Calculated properties

At the binary-encounter-Bethe (BEB) theory on G0W0 levels//ωB97X-D3(BJ) level, gaseous AlCl(NiPr2) (name: chloro(diisopropylamido)aluminium) (remark: not checked against measurements) shows an electron energy at the ionization cross section maximum of 70 eV.
At the binary-encounter-Bethe (BEB) theory on G0W0 levels//ωB97X-D3(BJ) level, gaseous GaMe(NMe3) (name: methyl(trimethylamine)gallium) (remark: not checked against measurements) shows an electron energy at the ionization cross section maximum of 70 eV.
According to binary-encounter-Bethe (BEB) theory on G0W0 levels//ωB97X-D3(BJ), gaseous ICN (name: cyanogen iodide) (remark: not checked against measurements) has an electron energy at the ionization cross section maximum of 69 eV.
According to binary-encounter-Bethe (BEB) theory on G0W0 levels//ωB97X-D3(BJ), gaseous GaCl2(OtBu) (name: (tert-butoxo)dichlorogallium) (remark: not checked against measurements) has an electron energy at the ionization cross section maximum of 76 eV.
At the binary-encounter-Bethe (BEB) theory on G0W0 levels//ωB97X-D3(BJ) level, gaseous TeF3 (name: tellurium trifluoride) (remark: not checked against measurements) shows an electron energy at the ionization cross section maximum of 100 eV.
At the binary-encounter-Bethe (BEB) theory on G0W0 levels//ωB97X-D3(BJ) level, gaseous InMe(NHMe) (name: methyl(methylamido)indium) (remark: not checked against measurements) shows an electron energy at the ionization cross section maximum of 72 eV.
According to binary-encounter-Bethe (BEB) theory on G0W0 levels//ωB97X-D3(BJ), gaseous Sn(hmds)(OH) (name: (bis(trimethylsilyl)amido)(hydroxo)tin) (remark: not checked against measurements) has an electron energy at the ionization cross section maximum of 68 eV.
According to binary-encounter-Bethe (BEB) theory on G0W0 levels//ωB97X-D3(BJ), gaseous BHMe (name: hydrido(methyl)boron) (remark: not checked against measurements) has an electron energy at the ionization cross section maximum of 67 eV.
At the binary-encounter-Bethe (BEB) theory on G0W0 levels//ωB97X-D3(BJ) level, gaseous Sb(SiMe3)2 (name: bis(trimethylsilyl)antimony) (remark: not checked against measurements) shows an electron energy at the ionization cross section maximum of 62 eV.
According to binary-encounter-Bethe (BEB) theory on G0W0 levels//ωB97X-D3(BJ), gaseous SiF(OH) (name: fluoro(hydroxo)silicon) (remark: not checked against measurements) has an electron energy at the ionization cross section maximum of 86 eV.
At the binary-encounter-Bethe (BEB) theory on G0W0 levels//ωB97X-D3(BJ) level, gaseous SiCl3(StBu) (name: (tert-butanethiolato)trichlorosilane) (remark: not checked against measurements) shows an electron energy at the ionization cross section maximum of 69 eV.
At the binary-encounter-Bethe (BEB) theory on G0W0 levels//ωB97X-D3(BJ) level, gaseous SnCl2(OtBu) (name: (tert-butoxo)dichlorotin) (remark: not checked against measurements) shows an electron energy at the ionization cross section maximum of 71 eV.
At the binary-encounter-Bethe (BEB) theory on G0W0 levels//ωB97X-D3(BJ) level, gaseous SnCl2(NMe2) (name: dichloro(dimethylamido)tin) (remark: not checked against measurements) shows an electron energy at the ionization cross section maximum of 66 eV.
At the binary-encounter-Bethe (BEB) theory on G0W0 levels//ωB97X-D3(BJ) level, gaseous BCl2(NMe3) (name: dichloro(trimethylamine)boron) (remark: not checked against measurements) shows an electron energy at the ionization cross section maximum of 70 eV.
At the binary-encounter-Bethe (BEB) theory on G0W0 levels//ωB97X-D3(BJ) level, gaseous SnClI2 (name: chlorodiiodotin) (remark: not checked against measurements) shows an electron energy at the ionization cross section maximum of 54 eV.
At the binary-encounter-Bethe (BEB) theory on G0W0 levels//ωB97X-D3(BJ) level, gaseous SbS (name: antimony monosulfide) (remark: not checked against measurements) shows an electron energy at the ionization cross section maximum of 51 eV.
At the binary-encounter-Bethe (BEB) theory on G0W0 levels//ωB97X-D3(BJ) level, gaseous thiophene (remark: not checked against measurements) shows an electron energy at the ionization cross section maximum of 69 eV.
According to binary-encounter-Bethe (BEB) theory on G0W0 levels//ωB97X-D3(BJ), gaseous BH2(NH3) (name: amminedihydridoboron) (remark: not checked against measurements) has an electron energy at the ionization cross section maximum of 62 eV.
At the binary-encounter-Bethe (BEB) theory on G0W0 levels//ωB97X-D3(BJ) level, gaseous GeH (name: germylidyne radical) (remark: not checked against measurements) shows an electron energy at the ionization cross section maximum of 46 eV.
At the binary-encounter-Bethe (BEB) theory on G0W0 levels//ωB97X-D3(BJ) level, gaseous InCpCl2 (name: dichloro(cyclopentadienyl)indium) (remark: not checked against measurements) shows an electron energy at the ionization cross section maximum of 72 eV.
According to binary-encounter-Bethe (BEB) theory on Hartree-Fock orbitals with an ωB97M-V threshold, gaseous BMe3(thf) (name: trimethyl(tetrahydrofuran)boron) (remark: not checked against measurements) has an electron energy at the ionization cross section maximum of 76 eV.
According to binary-encounter-Bethe (BEB) theory on G0W0 levels//ωB97X-D3(BJ), gaseous Ge(NH2) (name: amidogermanium) (remark: not checked against measurements) has an electron energy at the ionization cross section maximum of 58 eV.
At the binary-encounter-Bethe (BEB) theory on Hartree-Fock orbitals with an ωB97M-V threshold level, gaseous Se(NH2)(OtBu) (name: amido(tert-butoxo)selenium) (remark: not checked against measurements) shows an electron energy at the ionization cross section maximum of 76 eV.
At the binary-encounter-Bethe (BEB) theory on G0W0 levels//ωB97X-D3(BJ) level, gaseous SnH(NH2)2 (name: diamidohydridotin) (remark: not checked against measurements) shows an electron energy at the ionization cross section maximum of 66 eV.
At the binary-encounter-Bethe (BEB) theory on G0W0 levels//ωB97X-D3(BJ) level, gaseous Ge(O)H (name: hydridooxogermanium) (remark: not checked against measurements) shows an electron energy at the ionization cross section maximum of 71 eV.
According to binary-encounter-Bethe (BEB) theory on G0W0 levels//ωB97X-D3(BJ), gaseous MgH2 (name: magnesium dihydride) (remark: not checked against measurements) has an electron energy at the ionization cross section maximum of 46 eV.
According to binary-encounter-Bethe (BEB) theory on Hartree-Fock orbitals with an ωB97M-V threshold, gaseous GaMe2(hmds) (name: (bis(trimethylsilyl)amido)dimethylgallium) (remark: not checked against measurements) has an electron energy at the ionization cross section maximum of 73 eV.
At the binary-encounter-Bethe (BEB) theory on G0W0 levels//ωB97X-D3(BJ) level, gaseous GeEt4 (name: tetraethylgermane) (remark: not checked against measurements) shows an electron energy at the ionization cross section maximum of 69 eV.
At the binary-encounter-Bethe (BEB) theory on G0W0 levels//ωB97X-D3(BJ) level, gaseous SrBr2 (name: strontium dibromide) (remark: not checked against measurements) shows an electron energy at the ionization cross section maximum of 52 eV.
According to binary-encounter-Bethe (BEB) theory on G0W0 levels//ωB97X-D3(BJ), gaseous GaCl2(NiPr2) (name: dichloro(diisopropylamido)gallium) (remark: not checked against measurements) has an electron energy at the ionization cross section maximum of 74 eV.
At the binary-encounter-Bethe (BEB) theory on G0W0 levels//ωB97X-D3(BJ) level, gaseous Sb(SiMe3) (name: (trimethylsilyl)antimony) (remark: not checked against measurements) shows an electron energy at the ionization cross section maximum of 60 eV.
At the binary-encounter-Bethe (BEB) theory on G0W0 levels//ωB97X-D3(BJ) level, gaseous hfac (name: the neutral radical of the hexafluoroacetylacetonato ligand) (remark: not checked against measurements) shows an electron energy at the ionization cross section maximum of 110 eV.